## B1 zirconium nitride, N-site C
GGA-PBEsol results
remark: not checked against measurements
isotropic principal value of the elastic dipole (positive if it expands the crystal): 3.3 eV

## rock-salt titanium nitride, Ti-site Si
r²SCAN results
remark: not checked against measurements
isotropic principal value of the elastic dipole (positive if it expands the crystal): -5.1 eV

## B2 nickel monoaluminide (Pm-3m), Ni-site S
RPBE results
remark: not checked against measurements
isotropic principal value of the elastic dipole (positive if it expands the crystal): 6.8 eV

## nickel disilicide (NiSi<sub>2</sub>) (Fm-3m), Ni-site Pt
RPBE results
remark: not checked against measurements
isotropic principal value of the elastic dipole (positive if it expands the crystal): 8.0 eV

## diamond-cubic germanium (Fd-3m), interstitial Ag atom, in the lowest-energy configuration along its migration path
GGA-PBEsol results
remark: the same calculation in r2SCAN missed its lab check
isotropic principal value of the elastic dipole (positive if it expands the crystal) (charge +1, Fermi level at the valence band top): 7.8 eV

## body-centered cubic niobium, Cd on a lattice site
r²SCAN results
remark: the same calculation in PBEsol missed its lab check
isotropic principal value of the elastic dipole (positive if it expands the crystal): 2.1 eV

## copper(I) oxide (Cu<sub>2</sub>O) (Pn-3m), O-site N, charge-state-specific ground-state geometry
HSE results
remark: not checked against measurements
isotropic principal value of the elastic dipole (positive if it expands the crystal) (charge -1, Fermi level at the valence band top): -1.9 eV

## magnesium oxide (MgO) (Fm-3m), Mg-site Fe, charge-state-specific ground-state geometry
HSE results
remark: the supercell may bias an open shell's anisotropy; not checked against measurements
isotropic principal value of the elastic dipole (positive if it expands the crystal) (charge -1, Fermi level at the valence band top): 5.2 eV

## Ta (Im-3m), Sb on Ta's site
RPBE results
remark: the same calculation in PBEsol missed its lab check
isotropic principal value of the elastic dipole (positive if it expands the crystal): 3.4 eV

## zinc-blende ZnS (F-43m), P on S's site, in its lowest form at each charge
HSE results
remark: not checked against measurements
isotropic principal value of the elastic dipole (positive if it expands the crystal) (charge -1, Fermi level at the valence band top): 1.1 eV

## zinc-blende gallium arsenide (F-43m), interstitial O atom, charge-state-specific ground-state geometry
DD-r2SCAN results
isotropic principal value of the elastic dipole (positive if it expands the crystal) (charge -2, Fermi level at the valence band top): 3.6 eV

## zinc-blende indium phosphide, In-site Si, charge-state-specific ground-state geometry
DD-r2SCAN results
isotropic principal value of the elastic dipole (positive if it expands the crystal) (charge +1, Fermi level at the valence band top): -6.9 eV

## diamond cubic Si (Fd-3m), vacancy of Si, in its lowest form at each charge
HSE results
isotropic principal value of the elastic dipole (positive if it expands the crystal) (charge +2, Fermi level at the valence band top): -2.1 eV

## zinc-blende gallium phosphide, interstitial Si atom, in the lowest-energy configuration along its migration path
GGA-PBEsol results
remark: a rival form or path lies close; not checked against measurements
isotropic principal value of the elastic dipole (positive if it expands the crystal) (charge +2, Fermi level at the valence band top): 11.5 eV

## fcc nickel, Mn on a lattice site
GGA-PBEsol results
remark: the same calculation in RPBE missed its lab check
isotropic principal value of the elastic dipole (positive if it expands the crystal): 2.3 eV

## 3C-silver, monovacancy neighboring Cu on a lattice site, in the lowest-energy configuration along its migration path
RPBE results
remark: a rival form or path lies close; the same calculation in PBEsol missed its lab check
isotropic principal value of the elastic dipole (positive if it expands the crystal): -5.0 eV

## molybdenum (Mo) (Im-3m), Zr on a lattice site
RPBE results
remark: the same calculation in PBEsol missed its lab check
isotropic principal value of the elastic dipole (positive if it expands the crystal): 7.7 eV

## zinc-blende SiGe, Si-site Hf, ordered alloy, lowest-energy configuration for each charge state
r²SCAN results
remark: not checked against measurements
isotropic principal value of the elastic dipole (positive if it expands the crystal) (charge 0): 8.0 eV

## Al (Fm-3m), Si on Al's site
r²SCAN results
remark: the same calculation in PBEsol missed its lab check
isotropic principal value of the elastic dipole (positive if it expands the crystal): -1.4 eV

## 3C-SiC (F-43m), Nb on Si's site, in its lowest form at each charge
r²SCAN results
remark: not checked against measurements
isotropic principal value of the elastic dipole (positive if it expands the crystal) (charge +1, Fermi level at the valence band top): 10.5 eV

## cubic boron arsenide (F-43m), As-on-B antisite defect, charge-state-specific ground-state geometry
HSE results
remark: not checked against measurements
isotropic principal value of the elastic dipole (positive if it expands the crystal) (charge +1, Fermi level at the valence band top): 16.0 eV

## Au (Fm-3m), Cu on Au's site
r²SCAN results
remark: the same calculation in PBEsol missed its lab check
isotropic principal value of the elastic dipole (positive if it expands the crystal): -4.9 eV

## fcc copper, monovacancy, in the lowest-energy configuration along its migration path
r²SCAN results
remark: the same calculation in PBEsol missed its lab check
isotropic principal value of the elastic dipole (positive if it expands the crystal): -3.9 eV

## fcc iridium (Fm-3m), Ru on a lattice site
r²SCAN results
remark: the same calculation in PBEsol missed its lab check
isotropic principal value of the elastic dipole (positive if it expands the crystal): -1.7 eV